When the (11-20) HgIn<sub>4</sub>P<sub>4</sub>S surface (space group No. 160) (6.2 Å thick film) is calculated with hybrid DFT (HSE06), the calculated bandgap energy is 1.47 eV.
We ran hybrid DFT (HSE06) on the (010) surface of Sc2Fe2CSn2 (space group C2/m) (8.4 Å film) and found that its N(E) within ~0.2 eV of E<sub>F</sub> is 0.283 states/eV per atom, its spin polarization near E<sub>F</sub> is 0.14 % and its largest on-site spin moment is 2.975 μB.
When the (110) surface of YHf2Rh3 (space group P4/mmm) (9.1 Å film) is calculated with hybrid DFT (HSE06), the N(E) within ~0.2 eV of E<sub>F</sub> is 0.493 states/eV per atom.
When a neutral Yb<sub>Bi</sub> center in YbPdBi (space group No. 216) (24-atom supercell, referenced to the pure elements) is calculated with DFT (PBEsol), the formation energy is 1.13 eV.
When Zr2Pd2Cu2GaAl (space group P-4m2) is calculated with optPBE-vdW, the N(E) within ~0.4 eV of E<sub>F</sub> is 0.418 states/eV per atom.
We ran DFT (PBEsol) on Ca6Cu2N4SO (space group I4/mmm) and found that its bulk modulus is 85 GPa.
When a two-dimensional crystal of SnO (space group No. 29) (1-layer) is calculated with r²SCAN+SOC, the electron effective mass m* is 0.73 mₑ.
We ran hybrid DFT (HSE06) on the (010) surface of Co6Ni3Cu (space group Amm2) (12.3 Å film) and found that its magnetic moment per atom is 1.43 μ_B/atom.
We ran DSH on Ba<sub>2</sub>HfZr<sub>2</sub>O<sub>8</sub> (space group No. 12) and found that its calculated bandgap energy is 6.95 eV.
We ran DFT (r2SCAN) on the (11-20) Hg<sub>2</sub>ZnSTe<sub>2</sub> surface (space group No. 156) (6.5 Å thick film) and found that its E<sub>vac</sub> − E<sub>CBM</sub> is 4.23 eV.
When a Zr<sub>Hf</sub> center in ScHf<sub>2</sub>Co<sub>4</sub>Si<sub>4</sub> (space group No. 12) (1 out of 6) is calculated with DFT (PBEsol), the substitution energy is -0.02 eV.
When an Au<sub>Co</sub> center (site 5 of 5) in IrCo<sub>14</sub>Ni (space group No. 123) (1 out of 28) is calculated with DFT (PBEsol), the N(E) within ~0.4 eV of E<sub>F</sub> is 1.191 states/eV per atom, the spin polarization near E<sub>F</sub> is -49.58 %, the cell spin magnetic moment is 45.92 μB and the largest on-site spin moment is 1.782 μB.
We ran DFT (PBEsol) on a neutral V<sub>As</sub> center (next to 3 Al and 1 Ga) in GaAl<sub>3</sub>PAs<sub>3</sub> (space group No. 156) (32 atoms per supercell) (remark: doubtful: the moment doesn't fit the electron count, so bands are partly filled on this k-mesh) and found that its cell spin magnetic moment is 0.667 μB and its largest on-site spin moment is 0.052 μB.
When the (100) face of barium manganese rhodium phosphide BaMnRhP2 (space group I-4m2) (3.9 Å film) is calculated with HISS, the calculated bandgap energy is 0.00 eV.
When a neutral V<sub>Ni</sub> center (next to 6 Cu and 6 Ni) in Ni<sub>3</sub>AgCu<sub>4</sub> (space group No. 25) (32 atoms per supercell) is calculated with DFT (r2SCAN), the N(E) within ~0.4 eV of E<sub>F</sub> is 0.788 states/eV per atom, the spin polarization near E<sub>F</sub> is -43.86 % and the largest on-site spin moment is 0.574 μB.
When the (100) Cu<sub>3</sub>In surface (space group No. 139) (9.5 Å thick film) is calculated with DFT (r2SCAN), the N(E) within ~0.2 eV of E<sub>F</sub> is 0.331 states/eV per atom.
We ran r²SCAN+D3(BJ)-ATM on a N_O center (next to 1 Mo, 1 Ti and 1 V) in vanadium titanium molybdenum oxide V2TiMoO8 (space group Immm) (1 in 24) and found that its N(E) within ~0.4 eV of E<sub>F</sub> is 0.320 states/eV per atom, its spin polarization near E<sub>F</sub> is 97.13 %, its cell spin magnetic moment is 11 μB and its largest on-site spin moment is 1.345 μB.
We ran r²SCAN+rVV10 on the (11-20) InAl<sub>4</sub>N<sub>2</sub>P<sub>3</sub> surface (space group No. 160) (3.6 Å thick film) and found that its surface formation energy is 0.70 J m-2.
When a film with its surfaces parallel to the (110) planes of MnNi<sub>2</sub>Al<sub>3</sub> (~8 Å thick, outermost Al replaced by Ga) is calculated with DFT (r2SCAN), the WF is 4.75 eV.
We ran rev-vdW-DF2 on a neutral V<sub>Se</sub> center (next to 3 Sc) in ScGeSbSe<sub>4</sub> (space group No. 160) (28 atoms per supercell) and found that its N(E) within ~0.4 eV of E<sub>F</sub> is 0.347 states/eV per atom.
When Hf substituting for Sr in SrSiO3 (space group Pm-3m) (1 in 8) is calculated with DFT (r2SCAN) (remark: doubtful), the cell spin magnetic moment is 0.222 μB and the largest on-site spin moment is 0.019 μB.
We ran SCAN+rVV10 on a neutral v<sub>V</sub> center (site 3 of 3) in HfV<sub>3</sub>Al<sub>2</sub>C<sub>2</sub> (space group No. 156) (32 atoms per supercell) and found that its N(E) within ~0.4 eV of E<sub>F</sub> is 0.490 states/eV per atom.
We ran DFT (LDA) on the (110) surface of Ti2NbRh3 (space group P4/mmm) (8.2 Å film) and found that its N(E) within ~0.2 eV of E<sub>F</sub> is 0.912 states/eV per atom.
When In3Al2P3Sb2 (space group Cm) is calculated with vdW-DF2 (remark: doubtful), the m<sub>h</sub>* (harmonic average over directions) is 0.107 mₑ.
When the (11-20) BaMgZn<sub>2</sub>Ga<sub>2</sub> surface (space group No. 164) (4.4 Å thick film) is calculated with SevenNet-0 (machine-learned potential), the surface formation energy is 0.58 J m-2.
We ran PET-OMat-S+D3(BJ) (machine-learned potential) on a neutral N vacancy (site 7 of 8) in InGa2Al5N8 (space group P3m1) (64-atom cell, from the pure elements) and found that its formation energy is 3.94 eV.
When a neutral V<sub>As</sub> center in ThAsS (space group No. 129) (24 atoms per supercell) is calculated with DFT (LDA) (remark: doubtful), the N(E) within ~0.4 eV of E<sub>F</sub> is 0.435 states/eV per atom.
We ran DFT (r2SCAN) on the (001) Rh<sub>4</sub>InSe<sub>8</sub> surface (space group No. 216) (5.3 Å thick film) and found that its surface formation energy is 0.46 J m-2.
When CsIBr<sub>2</sub> (space group No. 166) is calculated with hybrid DFT (HSE06), the electron effective mass m* is 0.78 mₑ.
We ran PET-OMat-S (machine-learned potential) on Sc<sub>6</sub>Se<sub>5</sub> (space group No. 12) and found that its average volume per atom is 21.6 A^3/atom.
We ran PET-MAD-S 1.6 (machine-learned potential) on Y<sub>6</sub>GaAs<sub>2</sub> (space group No. 189) and found that its average volume per atom is 25.4 A^3/atom.
When a Pb<sub>Sn</sub> center (next to 1 Ge and 3 Sn) in Sn<sub>5</sub>Ge<sub>2</sub>Si<sub>5</sub> (space group No. 6) (1 out of 10) is calculated with optB88-vdW, the N(E) within ~0.4 eV of E<sub>F</sub> is 0.121 states/eV per atom.